| Formula | Space group | Case | Method | Remark | Result |
|---|---|---|---|---|---|
| Ir(CH3C(O)CC(CH3)O)(C2H4)2 adsorbed on a (111)-oriented iridium substrate | - | - | r2SCAN+rVV10//rev-vdW-DF2 | the same calculation in rev-vdW-DF2 missed its lab check; some starts fell apart, so it may be short-lived | ΔE_form (ref. Ir(s), CH4(g), H2O(g), H2(g)) 8.68 eV |
| HfZrO4 | Pc | vacancy of Zr, polar orthorhombic phase, Hf and Zr in alternate (001) planes, charge -2, atom: O with 1 O at 1.49 Å and 1 Hf at 2.12 Å, 1.7 Å from the defect | PBEsol ΔSCF on r2SCAN geometries | such values missed their lab check | O 1s BE shift referenced to the same crystallographic site in the pristine host 1.09 eV; O 1s binding energy minus its site-averaged value in the defect-free lattice 0.86 eV |
| fluorinated β-Ga2O3(010), with 11.6 F per nm² | - | ligand transfer F* + Hhfac → hfac* + HF, which hands hfac to a top Ga atom (originally bonded to 3 F and 2 O), 1.37 nm² cell | HSE06-D3(BJ)//r2SCAN+rVV10 | r2SCAN+rVV10 missed its lab check on barriers; a lower path may exist; the surface is metastable, as it has a lower form | intrinsic activation energy (relative to the adsorbed reactant) 0.76 eV; transition state energy with respect to the separated reactants -0.50 eV; reverse activation energy from the adsorbed products 0.65 eV; effective barrier including desorption, defined as the largest rise from any state to a later state 0.79 eV |
| gas-phase dissociative electron attachment e⁻ + CoCp(OH2) → CoCp⁻ + H2O | - | - | B2GP-PLYP-D3(BJ)//ωB97X-D3(BJ) | not checked against measurements; a structure keeps a stray imaginary mode | 0 K thermochemical threshold energy 0.08 eV |
| gas-phase cleavage of the parent ion Zn(SiCl3)Cl⁺ into the fragment ion Zn(SiCl3)⁺ and atomic Cl | - | - | ωB97M-V//ωB97X-D3(BJ) | not checked against measurements | fragmentation energy at 0 K 1.78 eV |
| amorphous In-Ga-Zn-O (In:Ga:Zn = 1:4:1) | - | O atom (bonded to 2 In and 1 Ga; 3.24 Å from the defect) at an O vacancy (charge +2; the missing O was bonded to 1 In and 2 Ga; nearest metals Ga at 2.6 Å, In at 2.7 Å, Ga at 3.1 Å, Ga at 3.3 Å and Zn at 3.4 Å) | r²SCAN | such values missed their lab check; a learned potential made the glass; includes a lasting rearrangement of the glass | ¹⁷O quadrupolar coupling constant C_Q 5.83 MHz; electric field gradient asymmetry parameter 0.16 |
| Hf0.5Zr0.5O2:Mg,W (3.12 and 3.12 cat%, respectively) in the monoclinic P21/c phase | - | zero pressure, one Hf15Zr15MgWO64 SQS | HSE06 | not checked against measurements | direction-averaged optical permittivity 4.41 |
| gas-phase cleavage of the parent ion CHF2CHF2⁺ into the fragment ion CHF2CF2⁺ and atomic H | - | parent molecule: 1,1,2,2-tetrafluoroethane | ωB97M-V//ωB97X-D3(BJ) | not checked against measurements | fragmentation energy at 0 K 1.75 eV |